compound, space group, case, method, remark, result
rutile SnO2, P4_2/mnm, "Pt replacing Sn (Pt(Sn)), charge +1, spin 1/2, about D2h symmetry, nucleus: Sn with 6 O at 2.06 to 2.07 Å, 4.77 Å from the atom with the most spin, mean of 4 alike", HSE06 hybrid DFT, the isotropic part lacks core polarization, principal ¹¹⁹Sn hyperfine coupling constant of smallest magnitude 1.69 MHz; principal ¹¹⁹Sn hyperfine coupling constant of intermediate magnitude 2.56 MHz; A(¹¹⁹Sn) principal value (largest in magnitude) 2.67 MHz
bare bixbyite-type Sc2O3(111), -, "ligand transfer O* + SF4 → O-SF3* + F*, which hands F to a top Sc atom (originally bonded to 5 O), 1.67 nm² surface cell", ωB97M-V//r2SCAN+rVV10, not checked against measurements, ΔE_ads before reaction (negative if bound) -0.88 eV